Formula & System & Theory & Remark & Bond length F-Al [Å] \\
\hline
AlN(0001) surface with three F atoms per four surface Al atoms & surface F atom (bonded to Al; level with the adsorbate-free surface's top heavy atom; one of 5 alike) beside intact adsorbed AlCl3, adsorbed at a surface density of 1.00 × 10¹⁴ per cm² & r2SCAN+rVV10 & the slab has an unscreened polarization field; partly dissociated, with a bond stretched by over 18%; at best metastable, as a reacted form is lower; a bond of the surface opens & 1.65 \\